{"formula": "In₂S₂Se", "case": "freestanding sheet", "xc": "DFT-PBEsol", "EA [eV]": 5.87}
{"formula": "(1 0 0)-oriented CsSbF₄ surface", "sg": "C2", "case": "7.5 Å film", "xc": "HSE03", "EA [eV]": 1.96}
{"formula": "(101̄1)-oriented Li₄BaAs₂ surface", "sg": "R3̄m", "case": "11.4 Å film", "xc": "rev-vdW-DF2", "EA [eV]": 2.27}
{"formula": "(1 0 0)-oriented HfGeO₄ surface", "sg": "I4₁/amd", "case": "10.0 Å film", "xc": "DFT-PBEsol", "EA [eV]": 4.04}
{"formula": "(0 1 0)-oriented Ga₆P₅Sb surface", "sg": "Cm", "case": "17.6 Å film", "xc": "r²SCAN+rVV10", "EA [eV]": 4.37}
{"formula": "(112̄0)-oriented Ca₂NH surface", "sg": "R3̄m", "case": "3.5 Å film", "xc": "r²SCAN+rVV10", "EA [eV]": 1.13}
{"formula": "CdGa2SnO6", "sg": "C2/c", "case": "(001) surface, 11.1 Å film", "xc": "DFT (LDA)", "EA [eV]": 5.80}
{"formula": "(101̄0)-oriented MgZnSSe surface", "sg": "P6₃mc", "case": "3.5 Å film", "xc": "DFT-HSE06", "EA [eV]": 2.71}
{"formula": "(0 1 0)-oriented RbHS surface", "sg": "P2₁/m", "case": "5.0 Å film", "xc": "HSE12s", "EA [eV]": 1.50}
{"formula": "(112̄0)-oriented MgCdZn₂Te₄ surface", "sg": "P3m1", "case": "4.4 Å film", "xc": "r²SCAN+rVV10", "EA [eV]": 2.94}
{"formula": "HfSe₃", "case": "freestanding sheet", "xc": "DFT (LDA)", "EA [eV]": 5.03}
{"formula": "(1 0 0)-oriented Cs₂TlSb surface", "sg": "Imm2", "case": "9.2 Å film", "xc": "DFT-r2SCAN", "EA [eV]": 0.96}
{"formula": "(0 0 1)-oriented LaVO₄ surface", "sg": "I4₁/a", "case": "11.9 Å film", "xc": "WC", "EA [eV]": 3.59}
{"formula": "VOCl", "sg": "Pmmn", "case": "freestanding sheet, 2 layers", "xc": "r²SCAN+rVV10", "EA [eV]": 5.58}
{"formula": "Ga4NPAs2", "sg": "I-42m", "case": "(100) surface, 5.3 Å film", "xc": "DFT-r2SCAN", "EA [eV]": 4.50}
{"formula": "(1 1 0)-oriented Rb₃TaSe₂Po₂ surface", "sg": "Fmm2", "case": "8.5 Å film", "xc": "DFT (LDA)", "EA [eV]": 3.23}